First-principles data

Crystal	Space group	Method	Ratio of the r2SCAN band gap to the average electron effective mass [eV/mₑ]
monoclinic Al3ScN4	No. 8	DFT (r2SCAN)	12.41